monoclinic ZrO2 [P21/c], Sc on Zr's site, net spin 1 μB at charge 0 and 0 μB at charge -1 / DD-r²SCAN (remark: the same atoms are lower as another defect; such values missed their lab check) / vertical optical emission energy, conduction band to defect, charge 0 before capture 3.60 eV
diamond cubic silicon [Fd-3m, #227], substitutional B atom paired with a substitutional S atom (B_Si–S_Si), net spin moment: 0 μB for charge +1, 1 μB for charge 0 / DFT-r2SCAN (remark: such energies were too low in their lab check) / vertical optical emission energy, conduction band to defect, charge +1 before capture 0.22 eV / vertical absorption energy for exciting an electron from the defect at charge 0 to the conduction band 0.29 eV / vertical emission energy for recombination of a valence band hole with the defect in charge state 0 0.49 eV / optical ionization energy (vertical) for hole detrapping from charge +1 0.55 eV
baddeleyite-type hafnium oxide, substitutional C on the O site paired with substitutional Si on the Hf site (C_O–Si_Hf), O site type: 4 × Hf at mean 2.20 Å, spin polarization 1 μB at q = +1 and 0 μB at q = 0 / DD-r²SCAN (remark: it has rearranged away from the named sites; one charge is never the lowest (negative U); the host also self-traps holes; such values missed their lab check) / vertical emission energy for recombination of a valence band hole with the defect in charge state 0 2.86 eV / optical ionization energy (vertical) for hole detrapping from charge +1 5.32 eV
corundum (alumina), W in an interstitial position (W_i), net spin moment: 1 μB for charge +1, 0 μB for charge 0 / DFT-HSE06 (remark: such energies were too low in their lab check) / vertical optical emission energy, conduction band to defect, charge +1 before capture 0.81 eV / vertical absorption energy for exciting an electron from the defect at charge 0 to the conduction band 3.00 eV / vertical emission energy for recombination of a valence band hole with the defect in charge state 0 5.12 eV / optical ionization energy (vertical) for hole detrapping from charge +1 7.30 eV
c-boron nitride, missing N atom (V_N), net spin moment: 1 μB for charge +2, 0 μB for charge +1 / DFT-r2SCAN (remark: such energies were too low in their lab check) / vertical optical emission energy, conduction band to defect, charge +2 before capture 3.93 eV / optical ionization energy (vertical) for hole detrapping from charge +2 1.07 eV
zinc-blende gallium arsenide [F-43m, #216], substitutional Be on the Ga site paired with a missing Ga atom (Be_Ga–V_Ga), net spin moment: 2 μB for charge -2, 1 μB for charge -3 / HISS (remark: the pair isn't bound at some charges; such values missed their lab check) / vertical optical emission energy, conduction band to defect, charge -2 before capture 0.48 eV / vertical absorption energy for exciting an electron from the defect at charge -3 to the conduction band 1.06 eV / vertical emission energy for recombination of a valence band hole with the defect in charge state -3 0.65 eV / optical ionization energy (vertical) for hole detrapping from charge -2 1.23 eV
periclase (magnesium oxide), substitutional Co on the Mg site (Co_Mg), net spin moment: 3 μB for charge 0, 2 μB for charge -1 / DFT-HSE06 (remark: such energies were too low in their lab check) / vertical optical emission energy, conduction band to defect, charge 0 before capture 0.26 eV / vertical absorption energy for exciting an electron from the defect at charge -1 to the conduction band 2.69 eV / vertical emission energy for recombination of a valence band hole with the defect in charge state -1 3.85 eV / optical ionization energy (vertical) for hole detrapping from charge 0 6.28 eV
zinc-blende gallium phosphide [F-43m, #216], missing Ga atom (V_Ga), net spin moment: 3 μB for charge 0, 2 μB for charge -1 / DFT-r2SCAN (remark: the spin is unsure; such energies were too low in their lab check) / vertical optical emission energy, conduction band to defect, charge 0 before capture 1.32 eV / vertical absorption energy for exciting an electron from the defect at charge -1 to the conduction band 1.73 eV / vertical emission energy for recombination of a valence band hole with the defect in charge state -1 0.12 eV / optical ionization energy (vertical) for hole detrapping from charge 0 0.53 eV